Calculated properties

| Formula | Symmetry | Case | Theory | Calculated band-gap energy [eV] |
|---|---|---|---|---|
| MgSbF5 | P21/c | -0.8% biaxial strain in the (010) plane | DFT-LDA | 3.92 |
| TaWMo2S8 | Pmm2 | +3.6% uniaxial strain along [100], other dimensions held | GFN1-xTB (tight binding) | 0.00 |
| Hf4ZrS10 | - | two-dimensional crystal, +3% uniaxial strain in its plane, at right angles to a shortest lattice vector | WC | 1.07 |
| GeSi3 | P-4m2 | - | HSE06 hybrid DFT | 0.96 |
| SrCu2O3 | Cmmm | at 4.5 GPa | r2SCAN+SOC | 0.00 |
| Al3As2Sb | Imm2 | +0.8% uniaxial strain along [100] | HSE06 hybrid DFT | 1.78 |
| Cd2Al3GaS8 | C2 | +3% biaxial strain in the (010) plane | r2SCAN meta-GGA | 2.85 |
| Ba3Al2TiO8 | Cm | - | PBE+U | 2.73 |